DFT results

Task: estimate the r2SCAN meta-GGA result for YRhTl5 (space group P4/mmm).
Answer: shear modulus 22.2 GPa and Young's modulus 60 GPa